Calculations on Al at the Σ9 (221)[1-10] symmetric tilt boundary in face-centred cubic Cu (solute coverage 1.3 atoms/nm²) with DFT-r2SCAN (remark: this method missed its lab check; the solute's site lies off the boundary plane) yield an E_seg at the most stable site (reference: most stable site in bulk Cu, negative = bound) of -0.02 eV.